(11-20)-oriented trigonal dilithium hexafluorozirconate surface, 5.0 Å thick film; PBEsol; calculated band-gap energy 6.4 eV
Nb5V (C2/m); HSE12s; calculated band-gap energy 0.0 eV